RPA@r2SCAN run on Ni₂PdSc₃ (space group P4/mmm) finished: E_f = -0.63 eV/atom
HSE06 run on SnHgAgCuTe₄ (space group I-4) finished: calculated band gap = 0.27 eV
SevenNet-l3i5 (machine-learned potential) run on AlInS₂ (space group C2/c) (remark: doubtful: it relaxed to a cell whose proportions differ from the given one's by over 8%) finished: bulk elastic modulus = 12 GPa
r2SCAN run on hafnium indium carbide MAX phase finished: calculated band gap = 0.00 eV; vs experiment: band gap 0 eV (211 MAX phase, a metal, no gap)
rev-vdW-DF2 run on AlB₅N₅P (space group P-6m2) finished: cell volume per atom = 12.3 Å³ per atom
MACE-MPA-0 (machine-learned potential) run on Al₅Ag₂Ti (space group I4/mmm) finished: elastic stiffness c44 = 44.54 GPa, Hill-averaged Poisson ratio = 0.295, aggregate compressional wave velocity V_P = 5.357 km s⁻¹, isotropic aggregate V_S = 2.887 km s⁻¹, Debye temperature Θ_D from the average sound velocity = 380.4 K
GLLB-SC run on CdMgSeTe (space group R3m), (10-10)-plane biaxial strain: +2% finished: calculated lowest direct bandgap = 1.932 eV
MACE-MPA-0 (machine-learned potential) run on SnGe₂SiSe₈ (space group P-4), (100)-plane biaxial strain: +0.5% finished: strain energy per atom = 0.188 meV atom⁻¹, average of the two in-plane principal stresses (tension taken as positive) = 0.201 GPa